{"formula": "TiCl4 on hydroxyl-covered wurtzite ZnO(0001), bridging OH density 5.6 nm⁻²", "case": "adsorbed without dissociation, 0.92/nm²", "xc": "HSE06-D3//r2SCAN+rVV10", "remark": "not checked against measurements; the slab has an unscreened polarization field; a bond of the surface opens", "E_slab+ads − E_slab − E_ads,free [eV]": -4.14}
{"formula": "SiH(NMe2)3 adsorbed on bare NiAl(110)", "case": "adsorbed without dissociation, 1.08/nm²", "xc": "r2SCAN+rVV10", "remark": "this method missed its lab check; at best metastable, as a reacted form is lower in r2SCAN+rVV10", "E_slab+ads − E_slab − E_ads,free [eV]": -1.08}
{"formula": "Ru(0001) with adsorbed CF4 and no other surface species or termination layer", "case": "adsorbed without dissociation, 0.99/nm²", "xc": "rev-vdW-DF2", "remark": "the same calculation in r2SCAN+rVV10 missed its lab check", "E_slab+ads − E_slab − E_ads,free [eV]": -0.15}
{"formula": "SiH3(NMe2) adsorbed on chlorinated rutile TiO2(110), with 2.6 terminal Cl and 2.6 bridging Cl per nm²", "case": "coverage 0.87 per nm², intact", "xc": "r2SCAN+rVV10", "remark": "not checked against measurements; depends on the slab's thickness; at best metastable, as a reacted form is lower in r2SCAN+rVV10", "E_slab+ads − E_slab − E_ads,free [eV]": -0.95}
{"formula": "MeOH adsorbed on amorphous Al2O3 with 7.2 OH per nm²", "case": "adsorbed without dissociation, 0.90/nm²", "xc": "RPA+rSE@PBEsol//r2SCAN+rVV10", "remark": "not checked against measurements; one small patch, and a learned potential made the glass; the surface is metastable, as it has a lower form", "E_slab+ads − E_slab − E_ads,free [eV]": -1.09}
{"formula": "Hf(OEt)4 adsorbed on α-cristobalite SiO2(101) with 4.9 single silanols per nm²", "case": "coverage 0.61 per nm², intact", "xc": "ωB97M-V//r2SCAN+rVV10", "remark": "the same calculation in r2SCAN+rVV10 missed its lab check; counts from the monomer, though the vapour can be largely dimers; at best metastable, as a reacted form is lower in r2SCAN+rVV10", "E_slab+ads − E_slab − E_ads,free [eV]": -1.53}
{"formula": "atomic F on GaN(0001) with NH2 on 75% and NH3 on 25% of the top Ga atoms", "case": "surface coverage 0.95 /nm²", "xc": "rev-vdW-DF2//r2SCAN+rVV10", "remark": "not checked against measurements; the slab has an unscreened polarization field; at best metastable, as a reacted form is lower in r2SCAN+rVV10", "E_slab+ads − E_slab − E_ads,free [eV]": -2.33, "ΔE_ads relative to ½ F2(g) [eV]": -1.15}
{"formula": "RhCp(CO)2 adsorbed on Rh(111) precovered with 1.3 (Cp) per nm²", "case": "1.57 nm² cell", "xc": "r2SCAN+rVV10//rev-vdW-DF2", "remark": "the same calculation in rev-vdW-DF2 missed its lab check on clean surfaces; it may split as it lands; the slab's lower magnetic state isn't used", "chemisorption or physisorption energy (negative if bound) [eV]": -3.71}